DD-PBE0 on HSE06 geometries gives interstitial Cu in alpha-Al2O3 (R-3c) (charge +2, spin 1/2, about Ci symmetry, nucleus: Cu with 6 O at 1.93 to 2.06 Å and 2 Al at 2.25 Å, part of the defect and with the most spin) (remark: transition-metal guests' couplings missed their lab check; much of the isotropic part may be the PAW potential's error; the orbital term is left out, and may be large) an A_iso(⁶³Cu) of -298 MHz.